Q: What does PBE0-D3(BJ)//ωB97X-D3(BJ) give for the gas-phase dissociative ionization e⁻ + MoCl(NCMe)2 → MoCl(NCMe) + MeCN⁺ + 2 e⁻ (NCMe: acetonitrile) (remark: not checked against measurements; a ground state's spin is unsure)?
A: The thermochemical threshold at 0 K is 13.76 eV.

Task: estimate the r2SCAN-D4//ωB97X-D3(BJ) result for the gas-phase dissociative electron attachment e⁻ + MoCl4(thf)2 → MoCl3(thf)2 + Cl⁻ (thf: tetrahydrofuran) (remark: not checked against measurements).
Answer: thermochemical threshold at 0 K -0.39 eV

Q: What does B2GP-PLYP-D3(BJ)//ωB97X-D3(BJ) give for the gas-phase dissociative ionization e⁻ + GeMe2(NMe2) → GeMe2 + NMe2⁺ (rearranged) + 2 e⁻ (remark: not checked against measurements; a structure keeps a stray imaginary mode)?
A: The thermochemical threshold at 0 K is 7.82 eV.

Q: What does B2GP-PLYP-D3(BJ)//ωB97X-D3(BJ) give for the gas-phase ion-pair formation e⁻ + SbH(iPr)2 → Sb(iPr)2⁺ + H⁻ + e⁻ (remark: not checked against measurements)?
A: The thermochemical threshold at 0 K is 9.32 eV.

Task: estimate the PBE0-D3(BJ)//ωB97X-D3(BJ) result for the gas-phase dissociative ionization e⁻ + NbF4(NHtBu) → NbF4 + NHtBu⁺ (rearranged) + 2 e⁻ (remark: not checked against measurements).
Answer: thermochemical threshold at 0 K 8.17 eV

Q: What does CCSD(T)//ωB97X-D3(BJ) give for the gas-phase dissociative electron attachment e⁻ + TiCp(NH2)2 → Ti(NH2)2 + Cp⁻ (remark: not checked against measurements)?
A: The thermochemical threshold at 0 K is 2.69 eV.

Task: estimate the CCSD(T)//ωB97X-D3(BJ) result for the gas-phase ion-pair formation e⁻ + Co(CO)(NO)(CNMe) → Co(CO)(CNMe)⁺ + NO⁻ + e⁻ (CNMe: methyl isocyanide) (remark: not checked against measurements; some of this molecule's thresholds have a large triples correction).
Answer: thermochemical threshold at 0 K 7.82 eV

Task: estimate the B2GP-PLYP-D3(BJ)//ωB97X-D3(BJ) result for the gas-phase ion-pair formation e⁻ + Fe(dmbd)(CO)3 → Fe(CO)3⁻ + dmbd⁺ + e⁻ (dmbd: 2,3-dimethylbutadiene) (remark: not checked against measurements; the double hybrid and the other functionals disagree; a ground state's spin is unsure; spin-contaminated).
Answer: thermochemical threshold at 0 K 10.76 eV

Q: What does r2SCAN-D4//ωB97X-D3(BJ) give for the gas-phase dissociative ionization e⁻ + La(vinyl)3 → La(vinyl)2⁺ + C2H3 + 2 e⁻ (remark: not checked against measurements)?
A: The thermochemical threshold at 0 K is 7.89 eV.

Task: estimate the CCSD(T)//ωB97X-D3(BJ) result for the gas-phase ion-pair formation e⁻ + Ir(NMe2)2 → Ir(NMe2)⁻ + NMe2⁺ (rearranged) + e⁻ (remark: not checked against measurements).
Answer: thermochemical threshold at 0 K 8.31 eV

Task: estimate the B2GP-PLYP-D3(BJ)//ωB97X-D3(BJ) result for the gas-phase dissociative electron attachment e⁻ + MnCp(CO)(PF3) → Mn(CO)(PF3) + Cp⁻ (remark: not checked against measurements; a ground state's spin is unsure; spin-contaminated).
Answer: thermochemical threshold at 0 K 2.21 eV

Q: What does CCSD(T)//ωB97X-D3(BJ) give for the gas-phase ion-pair formation e⁻ + PhNMe2 → C8H10N⁺ (SMILES [CH2]N(C)c1ccccc1) + H⁻ + e⁻ (parent molecule: N,N-dimethylaniline) (remark: not checked against measurements)?
A: The thermochemical threshold at 0 K is 8.65 eV.

Q: What does r2SCAN-D4//ωB97X-D3(BJ) give for the gas-phase dissociative ionization e⁻ + MoCl4(thf)2 → MoCl3(thf)2 + Cl⁺ + 2 e⁻ (thf: tetrahydrofuran) (remark: not checked against measurements)?
A: The thermochemical threshold at 0 K is 16.21 eV.

Task: estimate the r2SCAN-D4//ωB97X-D3(BJ) result for dissociative electron ionisation of an isolated Cr(CO)4(NH3) molecule into Cr(CO)3(NH3)⁺, neutral CO and 2 outgoing electrons (remark: not checked against measurements; a ground state's spin is unsure).
Answer: thermochemical threshold at 0 K 8.53 eV

Task: estimate the CCSD(T)//ωB97X-D3(BJ) result for the gas-phase dissociative electron attachment e⁻ + Pt(allyl)2 → Pt(allyl) + allyl⁻ (remark: not checked against measurements).
Answer: thermochemical threshold at 0 K 3.63 eV

Task: estimate the ωB97M-V//ωB97X-D3(BJ) result for the gas-phase dissociative electron attachment e⁻ + CoF(iPr-amd) → Co(iPr-amd)⁻ + F (iPr-amd: N,N'-diisopropylacetamidinato) (remark: not checked against measurements; a ground state's spin is unsure).
Answer: thermochemical threshold at 0 K 5.22 eV

Task: estimate the r2SCAN-D4//ωB97X-D3(BJ) result for the gas-phase dissociative electron attachment e⁻ + LaEt2(OH) → LaEt2⁻ (rearranged) + OH (remark: not checked against measurements).
Answer: thermochemical threshold at 0 K 4.66 eV

Q: What does CCSD(T)//ωB97X-D3(BJ) give for the gas-phase dissociative ionization e⁻ + Si(NEtMe)(OMe)2 → Si(OMe)2⁺ + NEtMe + 2 e⁻ (remark: not checked against measurements)?
A: The thermochemical threshold at 0 K is 10.54 eV.

Q: What does B2GP-PLYP-D3(BJ)//ωB97X-D3(BJ) give for the gas-phase dissociative ionization e⁻ + BMe3(OMe2) → BMe3⁺ + Me2O + 2 e⁻ (remark: not checked against measurements)?
A: The thermochemical threshold at 0 K is 9.96 eV.

Q: What does CCSD(T)//ωB97X-D3(BJ) give for the gas-phase ion-pair formation e⁻ + SiF2(NHtBu) → SiF2⁻ + NHtBu⁺ (rearranged) + e⁻ (remark: not checked against measurements)?
A: The thermochemical threshold at 0 K is 7.11 eV.

Q: What does B2GP-PLYP-D3(BJ)//ωB97X-D3(BJ) give for the gas-phase dissociative ionization e⁻ + SbCl2(NHtBu) → SbCl2⁺ + NHtBu + 2 e⁻ (remark: not checked against measurements)?
A: The thermochemical threshold at 0 K is 11.02 eV.

Q: What does B2GP-PLYP-D3(BJ)//ωB97X-D3(BJ) give for the gas-phase dissociative ionization e⁻ + WOCl4(thf) → WOCl3(thf) + Cl⁺ + 2 e⁻ (thf: tetrahydrofuran) (remark: not checked against measurements)?
A: The thermochemical threshold at 0 K is 15.61 eV.

Task: estimate the r2SCAN-D4//ωB97X-D3(BJ) result for the gas-phase dissociative electron attachment e⁻ + CrO2(OH)(OiPr) → CrO2(OiPr)⁻ + OH (remark: not checked against measurements; the double hybrid and the other functionals disagree).
Answer: thermochemical threshold at 0 K 1.64 eV

Q: What does ωB97M-V//ωB97X-D3(BJ) give for the gas-phase dissociative ionization e⁻ + SbH2(OSiMe3) → SbH(OSiMe3) + H⁺ + 2 e⁻ (remark: not checked against measurements)?
A: The thermochemical threshold at 0 K is 16.14 eV.